* Sr₃Ca₃GeS₈ [R-3m]: rev-vdW-DF2 heat of formation -1.9 eV/atom
* BaAu₂GeTe₄ [I222]: DFT-LDA (remark: doubtful: it relaxed to a cell whose proportions differ from the given one's by over 8%) mean atomic volume 30 Å3/atom
* Sc₂FeCuCo₄C₂ [I4/mmm]: SevenNet-l3i5 (machine-learned potential) bulk elastic modulus 157 GPa
* SrCdOTe [Cmc21]: r²SCAN mean atomic volume 26 Å3/atom
* ScInS₂ [P6₃/mmc]: GGA-PBEsol heat of formation -1.4 eV/atom
* Ti₃Te [Cmcm]: GGA-PBEsol (remark: without LO-TO splitting) highest Γ-point phonon frequency 285 cm-1
* Ni2PtAg3Bi6 [R-3], -1% biaxial strain in the (0001) plane: AM05 computed energy band gap 0.0 eV
* MgScZr₂ [Pmm2]: r²SCAN electron-phonon coupling strength λ 0.368, average distance an electron travels between collisions at 300 K 3.886 nm
* ordered Ga₀.₂₅Al₀.₇₅N [C2/m], pressure: 8 GPa: r²SCAN a-axis length 9.491 Å, length of lattice vector b 2.861 Å, c-axis length 4.958 Å, crystal density 5.178 g/cm³, mean distance to the closest neighbouring atom 2.006 Å, shortest Ga–neighbor distance in the first coordination shell 2.052 Å
* CdGa₄P₄Se [R3m]: r²SCAN CBM effective mass 0.15 m₀
* LiNiP [P4/nmm], in the unit cell of RhNiP: HISS computed energy band gap 0.0 eV
* PbSnSeS [C2/m]: MACE-MPA-0 (machine-learned potential) θD from the mean sound velocity 198.5 K
* Ca₃In₃S₃ICl₂ [Cm]: optB88-vdW (remark: doubtful: it includes the strain energy of another functional's geometry) heat of formation -1.7 eV/atom
* Ti₂NbNi [Cmmm]: GGA-PBEsol (remark: doubtful: it relaxed to a cell whose proportions differ from the given one's by over 8%) computed energy band gap 0.0 eV
* tetragonal SrHfO₃ [I4/mcm], under biaxial strain of +1.5% in the (110) plane: r²SCAN E_strain 7.380 meV atom⁻¹, mean in-plane stress σ∥ (positive = tensile) 5.610 GPa
* TiCr₂Mn [F-43m]: r²SCAN density of states within about 0.2 eV of the Fermi energy 0.692 states/eV per atom, mean carrier speed at the Fermi energy 3.990 10⁵ m/s
* ordered Nb₀.₅Ta₀.₅S₁.₅Te₀.₅ [P3m1]: rVV10 bulk elastic modulus 49 GPa
* Mg₂BeP₂ [P3m1]: GGA-PBEsol static k value 18
* Tl₃VSe₄ [I-43m], under biaxial strain of +4.5% in the (111) plane: HISS computed energy band gap 2.5 eV
* CdGeBr6 [R-3]: GGA-PBEsol lowest zone-centre optic mode frequency (negative when imaginary) 41.92 cm-1
* HgPb₂Sn₂Te₅ [Imm2]: DFT-LDA heat of formation -0.2 eV/atom
* ordered Sr₀.₂₅Ca₀.₇₅S [Cmmm]: DFT-LDA computed energy band gap 2.2 eV
* SnHfGe2 [P3m1]: PET-OMat-S (machine-learned potential) heat of formation 0.2 eV/atom
* Cu4Zn2Sn2Se7S [P1]: optB86b-vdW+U (remark: doubtful: the gap is so narrow that the bands may be crossed or inverted) computed energy band gap 0.1 eV